{"compound": "one O₂ molecule on free-standing monolayer hexagonal BN with a 13-atom nanopore (the three rings meeting at one B) whose 9 rim atoms each bear a single H", "system": "in its physisorption well", "method": "r2SCAN+rVV10", "centre-of-mass height above the mid-plane of the sheet [Å]": 1.09, "in-plane c.m. offset from the middle of the defect [Å]": 0.05, "θ_tilt of the molecular axis from the sheet normal [deg]": 88, "Bader charge of the molecule [e]": -0.01, "minimum molecule–sheet distance d(O_mol–H_sheet) [Å]": 2.53, "intramolecular O-O bond length [Å]": 1.224}
{"compound": "lone O₂ molecule on free-standing graphene with an N_4-divacancy complex, i.e. 4 rim atoms replaced by N", "system": "at the transition state for passing through", "method": "r2SCAN+rVV10", "remark": "the gas bonds to the opening on its way, and may stay there; the molecule splits and forms again on the way; the molecule can also react with the sheet", "centre-of-mass height above the mid-plane of the sheet [Å]": 0.01, "in-plane c.m. offset from the middle of the defect [Å]": 1.15, "θ_tilt of the molecular axis from the sheet normal [deg]": 0, "Bader charge of the molecule [e]": -0.90, "minimum molecule–sheet distance d(O_mol–N_sheet) [Å]": 1.37, "intramolecular O-O bond length [Å]": 2.357}